Computed values

formula, space group, system, method, result, experiment
tetragonal TiB2, "I41/amd, no. 141", -, r2SCAN, formation energy per atom -1.1 eV/atom, "TiB2 (P6/mmm): formation enthalpy -77.4 kcal/mol (298 K, oxygen bomb calorimetry)"
triclinic Cu3ZrO5, "P-1, no. 2", -, r2SCAN, V/N 11 Å^3/atom, -
rhombohedral Be3Sb2P4, "R3m, no. 160", -, r²SCAN+rVV10, V/N 19 Å^3/atom, -
NbV3Cr4Al4, P-3m1, (10-10) surface, r2SCAN, E_surf 2.2 J m⁻², -
monoclinic Cs2ZnSiS4, "C2, no. 5", -, r2SCAN, bulk modulus K 17 GPa, -
cubic V2SiO4, "Fd-3m, no. 227", -, r²SCAN+U, V/N 10 Å^3/atom, -
triclinic Zn2In2NbN5, "P1, no. 1", -, r2SCAN, ρ_calc 6.33 g/cm^3; energy above the convex hull of competing phases 23 meV per atom; cohesive energy 4.20 eV/atom, -
Sc2N, R-3m, -, r2SCAN, magnetic moment per atom 0.0 μB per atom, -
rhombohedral LaFe4Si2, "R-3m, no. 166", -, r2SCAN, formation energy per atom -0.3 eV/atom, -
monoclinic SbBr, "P21/m, no. 11", -, r²SCAN+rVV10, magnetic moment per atom 0.0 μB per atom, -
triclinic La3Si3Sb, "P-1, no. 2", -, r2SCAN, V/N 28 Å^3/atom, -
monoclinic SrGaS3, "C2/c, no. 15", -, r2SCAN, formation energy per atom -1.4 eV/atom, -